r²SCAN run on Cr₅HfNb₆Se₁₈ (chromium hafnium niobium selenide) (space group P3̄1m, No. 162) finished: ρ_calc = 6.50 g/cm^3, formation energy with respect to competing phases = 25 meV/atom, E_coh per atom = 4.60 eV per atom, N(E_F) = 0.17 per eV per atom
r²SCAN run on Mg3Zn2O5 (space group Cmcm) finished: magnetic moment per atom = 0.00 μB/atom
r²SCAN+U run on CuCoInO₄ (copper cobalt indium oxide) (space group P4₁22, No. 91) finished: calculated band gap = 0.40 eV
r²SCAN+rVV10 run on BiGeRuO₇ (space group P1̄, No. 2) finished: average volume per atom = 14.0 Å^3/atom
r²SCAN+rVV10 run on CrTaMo₄Te₆ (chromium tantalum molybdenum telluride) (space group Pm, No. 6) finished: formation energy per atom = -0.19 eV per atom
HSE run on Ba₃Sb₂O₈ (space group R3̄m, No. 166) (remark: the crystal is unstable) finished: energy required to liberate one O₂ molecule = 2.35 eV per molecule
r²SCAN run on Mn11IrPd6 (space group Pmm2) finished: ρ_calc = 8.99 g/cm^3, formation energy with respect to competing phases = 90 meV/atom, E_coh per atom = 4.09 eV per atom, N(E_F) = 0.44 per eV per atom
r²SCAN run on Mn₂Pd₃S₆ (manganese palladium sulfide) (space group Pmma, No. 51) finished: magnetic moment per atom = 0.73 μB/atom